Computed values

SOGGA run on monoclinic La2 Mg1 O6 Rh1 in P21/c, (010) facet, 11.2 Å thick film (remark: doubtful: it includes the strain energy of another functional's geometry) finished: surface energy σ = 1.39 J/m2
PBEsol run on orthorhombic Pt1 Si2 Ti1 in Pmn21, (100) facet, 8.0 Å thick film (remark: doubtful: the reference from which the result counts may be unsound) finished: surface energy σ = 1.31 J/m2
r2SCAN run on orthorhombic Cu1 Ru6 Ta5 in Immm, (001) facet, 19.7 Å thick film finished: surface energy σ = 2.57 J/m2
PBEsol run on rhombohedral C1 Ge1 Pb2 in R3m, (11-20) facet, 6.1 Å thick film finished: surface energy σ = -0.14 J/m2
HSE06 run on tetragonal Cu1 Pt1 in I41/amd, (001) facet, 15.2 Å thick film (remark: doubtful: it includes the strain energy of another functional's geometry) finished: surface energy σ = 1.87 J/m2
HISS+SOC run on tetragonal Nb1 Ta2 in I4/mmm, (100) facet, 11.5 Å thick film (remark: doubtful: it includes the strain energy of another functional's geometry) finished: surface energy σ = 2.66 J/m2
MACE-MPA-0 (machine-learned potential) run on TiNb2Ge6 in C222, (001) surface, 13.5 Å film finished: surface energy σ = 1.57 J/m2
r2SCAN run on La2YNi in Pnma, (100) surface, 10.4 Å film (remark: doubtful: it includes the strain energy of another functional's geometry) finished: surface energy σ = 1.08 J/m2
WC run on hexagonal Ag1 Sc1 Sn1 in P-6m2, (11-20) facet, 11.7 Å thick film (remark: doubtful: it includes the strain energy of another functional's geometry) finished: surface energy σ = 1.21 J/m2
WC run on paramontroseite VO2, (100) facet, 9.3 Å thick film (remark: doubtful: it includes the strain energy of another functional's geometry) finished: surface energy σ = 0.60 J/m2
PET-MAD-S 1.6 (machine-learned potential) run on tetragonal Br1 Sb1 Sr2 in I41/amd, (101) facet, 11.6 Å thick film finished: surface energy σ = 0.38 J/m2
PBEsol run on tetragonal Ni1 Ru1 Si2 Sr1 in I-4m2, (100) facet, 6.0 Å thick film finished: surface energy σ = 1.65 J/m2